Computed values

compound & space group & theory & remark & total magnetic moment per atom [μB/atom] \\
\hline
tetragonal UCo$_2$Ge$_2$ & P4/mmm & r2SCAN & doubtful & 0.0 \\